Calculated properties

Within r2SCAN+U, LiCo2(PO4)2 (C2) is found to have a largest atomic moment of 2.86 μB, a magnetisation of 0.00 T and a lead of parallel spins over the best other order of -12 meV per magnetic atom. RuPdP (F-43m) was studied in DFT (r2SCAN), where its bulk modulus equals 227 GPa.